DFT results

| compound | symmetry | case | functional | density of states N(E) averaged over approximately EF ± 0.2 eV [states/eV per atom] |
|---|---|---|---|---|
| (101) La2Sb surface | P4/nmm | film thickness 8.2 Å | PBEsol | 1.448 |